monoclinic HfO2(001) after amination to coverages of 3.8 nm⁻² bridging NH2 and 3.8 nm⁻² bridging OH, reaction MoO2Cl2 → MoO2Cl* + Cl*, simulation cell cross-section 1.06 nm² by r2SCAN+rVV10 (remark: not checked against measurements; the slab has a lower form) → adsorbed-product state energy with respect to the isolated reactants -1.41 eV